- cobalt palladium zirconium silicide CoPd₃Zr₂Si₄ [C222]: DFT-r2SCAN mean separation ⟨d⟩ between palladium and its 4 closest neighbors 2.402 Å
- palladium platinum silver oxide PdPt₂AgO₆ [Cmmm]: DFT-r2SCAN mean separation ⟨d⟩ between palladium and its 4 closest neighbors 1.992 Å